Simulation summary

r²SCAN run on Sr₂Pd₄Zn₃Ga in P4̄m2, No. 115 finished: stiffness matrix element C11 = 116 GPa, stiffness matrix element C12 = 51.0 GPa, stiffness matrix element C13 = 77.3 GPa, stiffness matrix element C33 = 113 GPa, stiffness matrix element C44 = 26.3 GPa, stiffness matrix element C66 = 13.3 GPa